pristine RuAl (110) facet, surface Ru atom (bonded to 6 Al and 4 Ru, and to O of the adsorbate; level with the adsorbate-free surface's top heavy atom) beside intact adsorbed CF3COOH, θ = 1.00 nm⁻² / r²SCAN ΔSCF on r²SCAN+rVV10 geometries (remark: its lab check passed, but had no case like this) / XPS chemical shift of Ru 3d5/2 from the substrate component -0.02 eV / initial-state contribution to the Ru 3d5/2 core-level shift relative to the substrate peak 0.11 eV / final-state term of ΔEB(Ru 3d5/2) relative to the substrate peak -0.13 eV